{"formula": "baddeleyite-type hafnia", "case": "interstitial Ta, overall spin moment 0 μB when the defect charge is +1, 1 μB when it is 0", "xc": "HISS", "remark": "a lower electronic state was found; the carrier changes its orbital on the way; from an extrapolated curve; such barriers missed their lab check, and real ones can be far lower", "classical electron capture barrier at charge +1 from the configuration coordinate diagram [eV]": 0.01}
{"formula": "monoclinic zirconium dioxide", "sg": "No. 14", "case": "Cr-for-Zr substitution, overall spin moment 3 μB when the defect charge is -1, 4 μB when it is -2", "xc": "DD-r2SCAN", "remark": "one vibration describes it poorly; such barriers missed their lab check, and real ones can be far lower", "classical electron capture barrier at charge -1 from the configuration coordinate diagram [eV]": 0.00, "Marcus barrier height for electron trapping at the defect with charge -1 [eV]": 0.04}
{"formula": "α-quartz SiO2", "sg": "P3221", "case": "Te on O's site, net spin 1 μB at charge +3 and 2 μB at charge +2", "xc": "DFT (r2SCAN)", "remark": "it has rearranged away from the named sites; a lower electronic state was found; an unsure charge correction; one charge would lose its carrier to a band; such barriers missed their lab check, and real ones can be far lower", "classical activation energy for hole capture at charge +2, from the CC diagram [eV]": 0.68}
{"formula": "4H-SiC", "sg": "P63mc", "case": "Se on C's site, on the hexagonal site of C, net spin 0 μB at charge +2 and 1 μB at charge +1", "xc": "hybrid DFT (HSE06)", "remark": "from an extrapolated curve; such barriers missed their lab check, and real ones can be far lower", "classical electron capture barrier at charge +2 from the configuration coordinate diagram [eV]": 0.04, "Marcus barrier height for electron trapping at the defect with charge +2 [eV]": 0.01, "Marcus barrier height for hole trapping at the defect with charge +1 [eV]": 1.98}
{"formula": "beta-silicon nitride", "case": "P-for-N substitution, N site type: 3 × Si at mean 1.74 Å, spin polarization 1 μB at q = -1 and 0 μB at q = -2, metastable minimum used for q = -2", "xc": "DFT (r2SCAN)", "remark": "one charge is never the lowest (negative U); from an extrapolated curve; such barriers missed their lab check, and real ones can be far lower", "classical activation energy for hole capture at charge -2, from the CC diagram [eV]": 1.54}
{"formula": "monoclinic gallium(III) oxide", "case": "Mn-for-Ga substitution, on Ga bonded to 6 O at 2.00 Å on average, magnetization 3 μB per cell at charge +1 and 4 μB per cell at charge 0", "xc": "DD-r2SCAN", "remark": "the host also self-traps holes; such barriers missed their lab check, and real ones can be far lower", "classical activation energy for hole capture at charge 0, from the CC diagram [eV]": 0.38, "Marcus barrier height for hole trapping at the defect with charge 0 [eV]": 0.25}
{"formula": "InGaZnO₄ (IGZO)", "sg": "No. 10", "case": "oxygen divacancy, cation-ordered structure, O site coordinated by 1 Ga + 3 In (mean distance 2.15 Å) and O site coordinated by 1 Ga + 3 In (mean distance 2.15 Å), total magnetic moment 1 μB for q = +3 and 0 μB for q = +2", "xc": "hybrid DFT (HSE06)", "remark": "one charge is never the lowest (negative U); such barriers missed their lab check, and real ones can be far lower", "classical electron capture barrier at charge +3 from the configuration coordinate diagram [eV]": 0.17, "Marcus barrier height for electron trapping at the defect with charge +3 [eV]": 0.08, "classical activation energy for hole capture at charge +2, from the CC diagram [eV]": 0.06, "Marcus barrier height for hole trapping at the defect with charge +2 [eV]": 0.07}
{"formula": "diamond cubic silicon", "case": "interstitial Rh, overall spin moment 1 μB when the defect charge is 0, 0 μB when it is -1", "xc": "DFT (r2SCAN)", "remark": "from an extrapolated curve; such barriers missed their lab check, and real ones can be far lower", "classical activation energy for hole capture at charge -1, from the CC diagram [eV]": 0.16}
{"formula": "wurtzite gallium(III) nitride", "sg": "No. 186", "case": "Cr-for-Ga substitution, overall spin moment 2 μB when the defect charge is +1, 3 μB when it is 0", "xc": "DFT (r2SCAN)", "remark": "such barriers missed their lab check, and real ones can be far lower", "classical electron capture barrier at charge +1 from the configuration coordinate diagram [eV]": 0.00, "Marcus barrier height for electron trapping at the defect with charge +1 [eV]": 0.00, "classical activation energy for hole capture at charge 0, from the CC diagram [eV]": 0.58, "Marcus barrier height for hole trapping at the defect with charge 0 [eV]": 0.52}